Calculations on IrFe3O6 [Ia-3] with r²SCAN yield a noncollinear stabilization energy relative to the most stable collinear configuration of 18.4 meV per magnetic atom, a frozen-geometry noncollinear (NCL) energy gain of 21.7 meV per magnetic atom, an energy lowering from the most stable planar or collinear to a non-coplanar spin structure of 3.7 meV per magnetic atom, an energy gain of the lowest magnetic state found (collinear or noncollinear) over the trial's own order of 18.4 meV per magnetic atom, a spin-spin angle θij of the nearest noncollinear pair of 120 degrees and a net moment per magnetic atom from an unconstrained noncollinear calculation of 0.00 Bohr magnetons.
Calculations on CrFeO3 [R3c] with r²SCAN+U yield a noncollinear stabilization energy relative to the most stable collinear configuration of 0.0 meV per magnetic atom, a frozen-geometry noncollinear (NCL) energy gain of 0.0 meV per magnetic atom, an energy lowering from the most stable planar or collinear to a non-coplanar spin structure of 0.0 meV per magnetic atom, an energy gain of the lowest magnetic state found (collinear or noncollinear) over the trial's own order of 0.0 meV per magnetic atom, a net moment per magnetic atom from an unconstrained noncollinear calculation of 0.00 Bohr magnetons and a magnetisation μ₀M with spins free to rotate of 0.00 T.
Calculations on W2Th2O7 [Fd-3m] with r²SCAN yield a noncollinear stabilization energy relative to the most stable collinear configuration of 0.0 meV per magnetic atom, a frozen-geometry noncollinear (NCL) energy gain of 0.0 meV per magnetic atom, an energy lowering from the most stable planar or collinear to a non-coplanar spin structure of 0.0 meV per magnetic atom, an energy gain of the lowest magnetic state found (collinear or noncollinear) over the trial's own order of 0.0 meV per magnetic atom, a net moment per magnetic atom from an unconstrained noncollinear calculation of 0.00 Bohr magnetons and a magnetisation μ₀M with spins free to rotate of 0.00 T.
With r²SCAN+U, we obtain for Tc8Mn3Cu3Ca2O24 [Pm-3] a noncollinear stabilization energy relative to the most stable collinear configuration of 11.2 meV per magnetic atom, a frozen-geometry noncollinear (NCL) energy gain of 13.0 meV per magnetic atom, an energy lowering from the most stable planar or collinear to a non-coplanar spin structure of 0.0 meV per magnetic atom, an energy gain of the lowest magnetic state found (collinear or noncollinear) over the trial's own order of 11.2 meV per magnetic atom, a spin-spin angle θij of the nearest noncollinear pair of 114 degrees and a net moment per magnetic atom from an unconstrained noncollinear calculation of 0.61 Bohr magnetons.
With r²SCAN+U+rVV10, we obtain for Fe9(OH)27·5H2O [P1] a noncollinear stabilization energy relative to the most stable collinear configuration of 7.3 meV per magnetic atom, a frozen-geometry noncollinear (NCL) energy gain of 6.9 meV per magnetic atom, an energy lowering from the most stable planar or collinear to a non-coplanar spin structure of 0.0 meV per magnetic atom, an energy gain of the lowest magnetic state found (collinear or noncollinear) over the trial's own order of 7.3 meV per magnetic atom, a spin-spin angle θij of the nearest noncollinear pair of 135 degrees and a net moment per magnetic atom from an unconstrained noncollinear calculation of 0.13 Bohr magnetons.
With r²SCAN, we obtain for Mn2LaSi2 [I4/mmm] a noncollinear stabilization energy relative to the most stable collinear configuration of 45.6 meV per magnetic atom, a frozen-geometry noncollinear (NCL) energy gain of 39.4 meV per magnetic atom, an energy lowering from the most stable planar or collinear to a non-coplanar spin structure of 0.0 meV per magnetic atom, an energy gain of the lowest magnetic state found (collinear or noncollinear) over the trial's own order of 45.6 meV per magnetic atom, a spin-spin angle θij of the nearest noncollinear pair of 110 degrees and a net moment per magnetic atom from an unconstrained noncollinear calculation of 1.98 Bohr magnetons.
With r²SCAN, we obtain for Co9Si [R-3m] a noncollinear stabilization energy relative to the most stable collinear configuration of 0.0 meV per magnetic atom, a frozen-geometry noncollinear (NCL) energy gain of 0.0 meV per magnetic atom, an energy lowering from the most stable planar or collinear to a non-coplanar spin structure of 0.0 meV per magnetic atom, an energy gain of the lowest magnetic state found (collinear or noncollinear) over the trial's own order of 0.0 meV per magnetic atom, a net moment per magnetic atom from an unconstrained noncollinear calculation of 1.81 Bohr magnetons and a magnetisation μ₀M with spins free to rotate of 1.74 T.
Calculations on Ru4Mn3Er2B6 [R-3m] with r²SCAN yield a noncollinear stabilization energy relative to the most stable collinear configuration of 0.0 meV per magnetic atom, a frozen-geometry noncollinear (NCL) energy gain of 12.4 meV per magnetic atom, an energy lowering from the most stable planar or collinear to a non-coplanar spin structure of 0.0 meV per magnetic atom, an energy gain of the lowest magnetic state found (collinear or noncollinear) over the trial's own order of 8.5 meV per magnetic atom and an energy of the FM state above the lowest magnetic order (collinear or noncollinear) of 101 meV per magnetic atom.
With r²SCAN, we obtain for Fe2MoO6 [R3m] a noncollinear stabilization energy relative to the most stable collinear configuration of 12.2 meV per magnetic atom, a frozen-geometry noncollinear (NCL) energy gain of 22.7 meV per magnetic atom, an energy lowering from the most stable planar or collinear to a non-coplanar spin structure of 0.0 meV per magnetic atom, an energy gain of the lowest magnetic state found (collinear or noncollinear) over the trial's own order of 12.2 meV per magnetic atom, a spin-spin angle θij of the nearest noncollinear pair of 120 degrees and a net moment per magnetic atom from an unconstrained noncollinear calculation of 0.00 Bohr magnetons.
With r²SCAN+rVV10, we obtain for Fe2Bi4O9 [C2] a noncollinear stabilization energy relative to the most stable collinear configuration of 6.1 meV per magnetic atom, a frozen-geometry noncollinear (NCL) energy gain of 6.2 meV per magnetic atom, an energy lowering from the most stable planar or collinear to a non-coplanar spin structure of 0.0 meV per magnetic atom, an energy gain of the lowest magnetic state found (collinear or noncollinear) over the trial's own order of 6.1 meV per magnetic atom, a spin-spin angle θij of the nearest noncollinear pair of 147 degrees and a net moment per magnetic atom from an unconstrained noncollinear calculation of 0.00 Bohr magnetons.
Calculations on potassium monoferrite (KFeO2) [Pna2_1] with r²SCAN+U yield a noncollinear stabilization energy relative to the most stable collinear configuration of 2.3 meV per magnetic atom, a frozen-geometry noncollinear (NCL) energy gain of 2.3 meV per magnetic atom, an energy lowering from the most stable planar or collinear to a non-coplanar spin structure of 1.1 meV per magnetic atom, an energy gain of the lowest magnetic state found (collinear or noncollinear) over the trial's own order of 2.3 meV per magnetic atom, a spin-spin angle θij of the nearest noncollinear pair of 108 degrees and a net moment per magnetic atom from an unconstrained noncollinear calculation of 0.00 Bohr magnetons.
With r²SCAN, we obtain for VFe5Ca4O14 [Pma2] a noncollinear stabilization energy relative to the most stable collinear configuration of 11.8 meV per magnetic atom, a frozen-geometry noncollinear (NCL) energy gain of 12.8 meV per magnetic atom, an energy lowering from the most stable planar or collinear to a non-coplanar spin structure of 0.0 meV per magnetic atom, an energy gain of the lowest magnetic state found (collinear or noncollinear) over the trial's own order of 11.8 meV per magnetic atom, a spin-spin angle θij of the nearest noncollinear pair of 140 degrees and a net moment per magnetic atom from an unconstrained noncollinear calculation of 0.44 Bohr magnetons.